Formula	Symmetry	Theory	Result
La3HfP5	P63/mcm	DFT (r2SCAN)	shear modulus of elasticity 46.1 GPa; elastic modulus (E) 116 GPa; Poisson ratio 0.26; mass density 6.19 g/cc; K 79.3 GPa; elastic anisotropy index Aᵁ 0.05
U5Re3C8	P4/mbm, No. 127	DFT (r2SCAN)	occupied C 2p band centre relative to EF -3.53 eV